Calculated properties

Compound & Case & Method & Shortest bond from adsorbate Ir to surface Ir [angstrom] & Minimum adsorbate–surface Cl–Ir distance [angstrom] & Longest Ir-Cl bond length in the adsorbate [angstrom] \\
\hline
IrCl3 on C2H5/Ir(111) at a precoverage of 4.8 C2H5/nm² & supercell area of 1.03 nm² & rev-vdW-DF2 & 2.59 & 2.37 & 2.32 \\